We ran DFT-r2SCAN on the (11-20) surface of TaVMoC2 (R3m) (4.5 Å film) and found that its average nearest-neighbour interatomic distance is 2.007 angstrom, its film thickness measured between the outermost atomic centers is 3.075 angstrom and its min. internuclear distance is 1.944 angstrom. We ran rVV10 on a two-dimensional structure of Hf$_2$VS$_4$Te$_2$ (C2/m) (1 layer) and found that its average nearest-neighbour interatomic distance is 2.577 angstrom, its thickness between the outermost atoms is 3.791 angstrom, its a-axis lattice constant is 3.575 angstrom and its b-axis length is 19.31 angstrom. We ran DFT-HSE06 on the CsSnS$_3$ (110) surface (P-1) (7.2 Å film) and found that its average nearest-neighbour interatomic distance is 2.548 angstrom, its film thickness measured between the outermost atomic centers is 5.968 angstrom and its min. internuclear distance is 2.089 angstrom. When the Ta$_3$W$_2$Ru (110) surface (P4/mmm) (6.8 Å film) is calculated with DFT-r2SCAN, the average nearest-neighbour interatomic distance is 2.706 angstrom, the film thickness measured between the outermost atomic centers is 4.494 angstrom and the min. internuclear distance is 2.596 angstrom. We ran DFT-r2SCAN on the Hf$_2$Ni$_3$CuAl$_2$ (11-20) surface (P3m1) (10.2 Å film) and found that its average nearest-neighbour interatomic distance is 2.464 angstrom, its film thickness measured between the outermost atomic centers is 8.305 angstrom and its min. internuclear distance is 2.357 angstrom. We ran DFT-HSE06 on the CaScCuSe$_3$ (001) surface (P2$_1$/m) (16.9 Å film) and found that its average nearest-neighbour interatomic distance is 2.620 angstrom, its film thickness measured between the outermost atomic centers is 14.94 angstrom and its min. internuclear distance is 2.436 angstrom. We ran DFT-r2SCAN on the CsPbTlBr$_6$ (11-20) surface (P312) (11.3 Å film) and found that its average nearest-neighbour interatomic distance is 2.832 angstrom, its film thickness measured between the outermost atomic centers is 11.13 angstrom and its min. internuclear distance is 2.583 angstrom. We ran DFT-HSE06 on the (100) surface of AgSbS (Pnma) (18.5 Å film) and found that its average nearest-neighbour interatomic distance is 2.456 angstrom, its film thickness measured between the outermost atomic centers is 16.79 angstrom and its min. internuclear distance is 2.407 angstrom. When the Ti$_4$CuBi$_2$ (101) surface (I4/mcm) (8.7 Å film) is calculated with DFT-r2SCAN, the average nearest-neighbour interatomic distance is 2.598 angstrom, the film thickness measured between the outermost atomic centers is 7.752 angstrom and the min. internuclear distance is 2.384 angstrom. When the Pt$_2$Ag (10-11) surface (P-3m1) (13.6 Å film) is calculated with DFT-r2SCAN, the average nearest-neighbour interatomic distance is 2.720 angstrom, the film thickness measured between the outermost atomic centers is 12.25 angstrom and the min. internuclear distance is 2.660 angstrom. We ran r2SCAN+D3(BJ) on a two-dimensional structure of MgB$_2$F$_8$ (C2/m) (1 layer) and found that its average nearest-neighbour interatomic distance is 1.442 angstrom and its b-axis length is 8.070 angstrom. We ran DFT-PBEsol on the BiGaSe$_3$ (010) surface (P2$_1$/m) (11.7 Å film) and found that its average nearest-neighbour interatomic distance is 2.525 angstrom, its film thickness measured between the outermost atomic centers is 10.80 angstrom and its min. internuclear distance is 2.371 angstrom. We ran DFT-r2SCAN on the Sc$_3$CoAg$_2$ (010) surface (Cmmm) (13.7 Å film) and found that its average nearest-neighbour interatomic distance is 2.715 angstrom, its film thickness measured between the outermost atomic centers is 11.76 angstrom and its min. internuclear distance is 2.503 angstrom. We ran HSE06+D3 on a two-dimensional structure of MgCd$_2$Cl$_6$ (C2/m) (1 layer) and found that its average nearest-neighbour interatomic distance is 2.570 angstrom, its thickness between the outermost atoms is 2.917 angstrom, its a-axis lattice constant is 3.777 angstrom and its b-axis length is 19.73 angstrom. When the Hf$_5$CN$_4$ (110) surface (C2/m) (12.1 Å film) is calculated with DFT-r2SCAN, the average nearest-neighbour interatomic distance is 2.165 angstrom, the film thickness measured between the outermost atomic centers is 11.15 angstrom and the min. internuclear distance is 1.998 angstrom. When the (100) surface of Sc2InN3 (P4/nmm) (9.6 Å film) is calculated with DFT-HSE06, the average nearest-neighbour interatomic distance is 2.157 angstrom, the film thickness measured between the outermost atomic centers is 8.107 angstrom and the min. internuclear distance is 2.089 angstrom. When a (001) film of TiTa2Ge6 (about 14 Å thick ({0001} on the underlying hexagonal axes), with Mo for the outermost Ta) is calculated with DFT-PBEsol, the average nearest-neighbour interatomic distance is 2.589 angstrom, the thickness between the outermost atoms is 11.47 angstrom and the substituent–host NN distance in the slab is 2.482 angstrom. We ran DFT-r2SCAN on the Hf$_2$ZrTiN$_4$ (11-20) surface (R-3m) (4.7 Å film) and found that its average nearest-neighbour interatomic distance is 2.157 angstrom, its film thickness measured between the outermost atomic centers is 3.078 angstrom and its min. internuclear distance is 2.074 angstrom. We ran DFT-HSE06 on the Al$_2$SiTe (110) surface (I-42d) (6.3 Å film) and found that its average nearest-neighbour interatomic distance is 2.486 angstrom, its film thickness measured between the outermost atomic centers is 5.096 angstrom and its min. internuclear distance is 2.385 angstrom. We ran DFT-HSE06 on the La$_3$ScO$_6$ (010) surface (Amm2) (14.0 Å film) and found that its average nearest-neighbour interatomic distance is 2.168 angstrom, its film thickness measured between the outermost atomic centers is 12.72 angstrom and its min. internuclear distance is 1.858 angstrom. We ran DFT-r2SCAN on the (100) surface of V6Mo (C2/m) (8.9 Å film) and found that its average nearest-neighbour interatomic distance is 2.453 angstrom, its film thickness measured between the outermost atomic centers is 7.611 angstrom and its min. internuclear distance is 2.278 angstrom. When the Zr$_2$Sn (100) surface (P4/nmm) (10.2 Å film) is calculated with DFT-r2SCAN, the average nearest-neighbour interatomic distance is 2.950 angstrom, the film thickness measured between the outermost atomic centers is 8.534 angstrom and the min. internuclear distance is 2.870 angstrom. When the ordered Rb$_2$Se$_{0.5}$Te$_{0.5}$ (11-20) surface (R-3m) (11.6 Å film) is calculated with DFT-HSE06, the average nearest-neighbour interatomic distance is 3.458 angstrom, the film thickness measured between the outermost atomic centers is 8.911 angstrom and the min. internuclear distance is 3.381 angstrom. When the La$_2$RhSe (11-20) surface (R-3m) (4.1 Å film) is calculated with DFT-r2SCAN, the average nearest-neighbour interatomic distance is 2.687 angstrom, the film thickness measured between the outermost atomic centers is 2.475 angstrom and the min. internuclear distance is 2.593 angstrom. We ran DFT-PBEsol on the Ta$_3$TiC$_3$Si (010) surface (Cm) (4.6 Å film) and found that its average nearest-neighbour interatomic distance is 2.089 angstrom, its film thickness measured between the outermost atomic centers is 3.156 angstrom and its min. internuclear distance is 1.963 angstrom. We ran DFT-r2SCAN on the wolframite-type indium vanadate (001) surface (7.4 Å film) and found that its average nearest-neighbour interatomic distance is 1.823 angstrom, its film thickness measured between the outermost atomic centers is 6.664 angstrom and its min. internuclear distance is 1.675 angstrom. We ran DFT-HSE06 on the Sr$_2$AuSb (110) surface (Fm-3m) (11.0 Å film) and found that its average nearest-neighbour interatomic distance is 3.310 angstrom, its film thickness measured between the outermost atomic centers is 8.411 angstrom and its min. internuclear distance is 3.266 angstrom. We ran r2SCAN+rVV10 on a sheet of CoTeI (P21/m) (1 layer) and found that its average nearest-neighbour interatomic distance is 2.553 angstrom, its thickness between the outermost atoms is 3.022 angstrom, its a-axis lattice constant is 3.732 angstrom and its b-axis length is 6.619 angstrom. When the FeCoPt$_2$ (010) surface (Cm) (4.0 Å film) is calculated with DFT-PBEsol, the average nearest-neighbour interatomic distance is 2.431 angstrom, the film thickness measured between the outermost atomic centers is 2.659 angstrom and the min. internuclear distance is 2.235 angstrom. When the (11-20) surface of WCr3Al2C2 (P3m1) (7.2 Å film) is calculated with DFT-PBEsol (remark: doubtful), the average nearest-neighbour interatomic distance is 2.094 angstrom, the film thickness measured between the outermost atomic centers is 5.999 angstrom and the min. internuclear distance is 1.885 angstrom. We ran DFT-r2SCAN on the (001) face of wilkmanite (trinickel tetraselenide) (C2/m) (5.3 Å film) and found that its average nearest-neighbour interatomic distance is 2.224 angstrom, its film thickness measured between the outermost atomic centers is 4.463 angstrom and its min. internuclear distance is 2.190 angstrom. We ran DFT-PBEsol on a thin film exposing the (110) face of Au$_8$Ag (about 12 Å thick ({100} on the underlying cubic axes), with Pt for the outermost Au) and found that its average nearest-neighbour interatomic distance is 2.806 angstrom, its thickness between the outermost atoms is 9.876 angstrom and its substituent–host NN distance in the slab is 2.776 angstrom.